Within r²SCAN, Fe4Ir (space group I4/m) is found to have an elongation at peak tensile stress of 12 % and a c-axis ideal tensile strength σ_ideal of 12.8 GPa. Within r²SCAN, quadruple perovskite Cu3Fe4O12Sr (space group Im-3) is found to have an elongation at peak tensile stress of 24 % and an ideal strength in ⟨100⟩ tension of 22.5 GPa. Al8Cu4Ho (space group I4/mmm) was studied in r²SCAN, where its elongation at peak tensile stress equals 32 % and its c-axis ideal tensile strength σ_ideal equals 17.3 GPa. Within r²SCAN, CuO3V (space group Im-3) is found to have an elongation at peak tensile stress of 16 % and an ideal strength in ⟨100⟩ tension of 28.8 GPa. cubic perovskite NiO3Sr was studied in r²SCAN, where its elongation at peak tensile stress equals 16 % and its ideal strength in ⟨100⟩ tension equals 14.53 GPa. Within r²SCAN, Ga3Ta (space group I4/mmm) is found to have an elongation at peak tensile stress of 24 % and a c-axis ideal tensile strength σ_ideal of 22.6 GPa. Within r2SCAN+U, BiCu7O12 (space group Im-3) is found to have an elongation at peak tensile stress of 12 % and an ideal strength in ⟨100⟩ tension of 19.1 GPa. Within r²SCAN, GeInO3 (space group P-31m) is found to have an elongation at peak tensile stress of 16 % and a c-axis ideal tensile strength σ_ideal of 12.85 GPa. Within r²SCAN, Mn6Fe7 (space group R-3m) is found to have an elongation at peak tensile stress of 20 % and a c-axis ideal tensile strength σ_ideal of 22.44 GPa. CrNbO4 (space group I41md) was studied in r²SCAN, where its elongation at peak tensile stress equals 16 % and its c-axis ideal tensile strength σ_ideal equals 26.4 GPa.